Computed values

At the DD-PBE0 on HSE06 geometries level, the (C$_{O}$–Fe$_{Ga}$) defect complex in β-Ga$_2$O$_3$ (C2/m) (charge +1, spin 2, on the Ga site with 6 O at a mean 2.00 Å and the O site with 3 Ga at a mean 1.87 Å, about Cs symmetry, nucleus: Ga with 3 O at 1.83 to 1.90 Å and 1 C at 1.99 Å, 3.32 Å from the atom with the most spin, mean of 2 alike) (remark: may be spin-contaminated) shows a quadrupole coupling eQVzz/h of ⁶⁹Ga of -29.4 MHz and a net spin on the atom (in its Voronoi cell) of -0.007 electrons. According to PBEsol, O diffusion along the coincidence interface of W(001) with TiN(001) (matched at 8:9 surface cells, rotated by 45°, TiN strained by -0.2% and -0.2%) (remark: the same calculation in r2SCAN missed its lab check; an idealized interface) has a migration barrier of the interstitial O (along [010]) of 1.64 eV and a migration barrier of the interstitial O (along [-100]) of 1.64 eV. At the rev-vdW-DF2 level, the reaction Al(CH2CHCH2)(N(CH3)2)2* → Al(CH2CHCH2)(N(CH3)2)* + N(CH3)2* on Al-terminated Ni2Al3(10-11) shows a Al-N distance in the transition state (breaking bond) of 2.97 Å, a magnitude of the transition state's imaginary frequency (rigid slab) of 164 cm-1, a net Bader charge on the adsorbate in the transition state of -2.48 e and a zero-point correction to the forward barrier of -0.05 eV. At the RPBE on r2SCAN geometries level, a Zr$_{Nb}$ center in hexagonal NbN (P$\bar{6}$m2) (remark: not checked against measurements) shows a solution energy (against bulk Zr and bulk Nb) of -0.29 eV. At the r2SCAN+rVV10 level, a C atom (in C4H10Al; bonded to 3 H and C; C-C 1.54 Å) of the adsorbed product of the step O-H* + AlEt3 → O-AlEt2* + C2H6 on a-Ta$_2$O$_5$ functionalized with OH at 4.7 groups/nm² (coverage 0.79 per nm²) (remark: one small patch, and a learned potential made the glass; the surface is metastable, as it has a lower form; the product may have lower forms) shows a shortest bond length C-H of 1.09 Å, a longest bond length C-H of 1.10 Å and a height above the adsorbate-free surface's top heavy atom of -0.1 Å. According to r2SCAN on HSE06 geometries, the (B$_{C}$–F$_{i}$) defect complex in 4H-SiC (4H polytype, charge -1, spin 1/2, on the quasi-cubic site of C, about Cs symmetry, nucleus: Si with 3 C at 1.87 to 1.90 Å and 1 B at 1.91 Å, 1.91 Å from the atom with the most spin) (remark: this charge is never the stable one) has a net spin on the atom (in its Voronoi cell) of 0.041 electrons. According to r2SCAN ΔSCF on r2SCAN+rVV10 geometries, an O atom (in C8H21HfO4; bonded to C and Hf; O-C 1.41 Å, O-Hf 1.94 Å; one of 2 alike) of reacted Hf(OEt)4 (turned into C8H21HfO4 (with H from the slab, on Ru)) on 1 ML H(fcc)/Ru(0001) (coverage 0.63 per nm²) (remark: not checked against measurements; other products may be lower) has a core-level O 1s binding-energy shift (relative to O bonded to C and Hf in gaseous Hf(OEt)4, a mean over 4 such atoms, after adding the adsorbate-free surface's work function) of -0.95 eV, an initial-state part of the O 1s shift (relative to O bonded to C and Hf in gaseous Hf(OEt)4, a mean over 4 such atoms, after adding the adsorbate-free surface's work function) of 0.72 eV and a final-state (screening) part of the O 1s shift (relative to O bonded to C and Hf in gaseous Hf(OEt)4, a mean over 4 such atoms, after adding the adsorbate-free surface's work function) of -1.67 eV. According to HSE06 on r2SCAN geometries, a Zn atom (bonded to 5 O; 2.44 Å from the defect) at interstitial H (charge -1; as a hydroxyl; nearest metals Zn at 2.3 Å, Zn at 2.4 Å, In at 2.6 Å, Ga at 2.6 Å and Ga at 2.7 Å) in amorphous multicomponent oxide with In, Ga and Zn cations in a mole ratio of 2:3:1 (remark: such values missed their lab check; a learned potential made the glass; metals trap two of the electrons, and in HSE06 such forms are almost never as stable as charge +1; includes a lasting rearrangement of the glass) has a quadrupole coupling C_Q of ⁶⁷Zn of 22.6 MHz.